First-principles data

C$_{8}$Mo$_{3}$Si$_{5}$ (P3m1, trigonal); r2SCAN; V/N 11 Å³/atom
Al$_{4}$MnNi$_{5}$ (P4/mmm, tetragonal); LDA (remark: doubtful: it includes the strain energy of another functional's geometry); ΔE$_{f}$ -0.5 eV/atom
Sc3CoAg2 (P4/mmm); PBEsol+DMFT; largest screened d-shell local moment in the paramagnetic phase 0.345 Bohr magnetons; maximum instantaneous local moment of a d shell 1.462 Bohr magnetons; mass enhancement m*/m 1.219
Al$_{3}$AsGa$_{4}$P$_{6}$ (R3m, rhombohedral); GFN1-xTB (tight binding); V/N 22 Å³/atom
AsFe$_{2}$I (R3m, rhombohedral), P = 6 GPa; r2SCAN+rVV10; calculated E$_{g}$ 0.0 eV
Fe4Al3 (I4/mmm); BLYP; magnetic moment per atom 1.1 μ_B/atom
AuRh$_{7}$ (Fm-3m, cubic); GFN1-xTB (tight binding); polycrystalline longitudinal sound velocity 4.420 km s⁻¹; v$_{t}$ (polycrystal) 2.021 km s⁻¹; Debye temperature derived from elastic moduli 276.9 K
In4N3P (Cm), +2.4% biaxial strain in the (001) plane; PET-MAD-S 1.6 (machine-learned potential); energy difference ΔE with respect to the unstrained lattice 11.21 meV per atom; direction-averaged in-plane stress σ$_{ip}$ (positive for tension) 4.150 GPa
BiCoSbY$_{6}$ (P-6, hexagonal); OFR2 (remark: doubtful: the average over energy may be far from the value at the Fermi level itself, and can even change the other way); density of states N(E) averaged over approximately E$_{F}$ ± 0.2 eV 1.298 states/eV per atom
ordered Ba$_{1.5}$Ca$_{0.5}$HfSe$_{4}$ (P-3m1, trigonal); M05-2X; calculated smallest valence-to-conduction band gap at the same k-point 5.009 eV
Au$_{6}$Ga (R-3, rhombohedral); OFR2 (remark: doubtful: it includes the strain energy of another functional's geometry); ΔE$_{f}$ 0.0 eV/atom
C$_{2}$N$_{2}$SeTe$_{2}$ (Pnma, orthorhombic), P = 1 GPa; rVV10; CBM effective mass 0.58 m₀